Co$_5$O$_8$ (cobalt oxide) (No. 216) by DFT (PBE) → largest atomic moment 2.39 μB, magnetisation 0.45 T, size of the spin polarisation at Fermi level 99 %, lead of parallel spins over the best other order 75 meV per magnetic atom
PbGeO3 (Pm-3m) by r2SCAN meta-GGA → formation energy -1.47 eV/atom
Zr$_4$PtGeTe$_4$ (No. 10) by DFT (PBE) → formation energy -0.80 eV/atom
LiAgIn$_2$Se$_4$ (lithium silver indium selenide) (No. 31) by r2SCAN+rVV10 → volume 26.6 Å³/atom
Li2HgSn (Fm-3m) by r2SCAN meta-GGA → volume 18.6 Å³/atom
Sr$_2$K$_2$NCl$_3$ (No. 166) by r2SCAN meta-GGA → formation energy -1.92 eV/atom
RbK2Cd3Sb3 (P-62m) by HSEsol → net magnetic moment 0.00 μB/atom
CaHgSn intermetallic (No. 186) by r2SCAN meta-GGA → formation energy -0.60 eV/atom
Li2ReI6 (P-62m) by r2SCAN+rVV10 → density 5.43 g/cm³, cohesive energy 2.79 eV/atom
KNiO$_2$ (potassium nickel oxide) (No. 122) by r2SCAN meta-GGA → formation energy -1.16 eV/atom
ThY$_3$PSe$_5$ (No. 11) by r2SCAN+rVV10 → density 6.25 g/cm³, energy above competing phases 22 meV/atom, cohesive energy 5.71 eV/atom
K4Fe3Cl12 (I4/mmm) by r2SCAN+U+rVV10 → net magnetic moment 0.00 μB/atom
Cr$_2$SiO$_4$ (chromous orthosilicate) (No. 70) by PBE+U → density 4.00 g/cm³
KCr$_2$F$_6$ (potassium chromium fluoride) (No. 2) by r2SCAN+U → volume 14.9 Å³/atom
Ca$_3$MoAs$_3$ (calcium molybdenum arsenide) (No. 148) by r2SCAN meta-GGA → volume 27.5 Å³/atom
La$_3$V$_4$O$_{12}$ (lanthanum vanadium oxide) (No. 47), non-spin-polarized by DFT (PBE) → volume 11.9 Å³/atom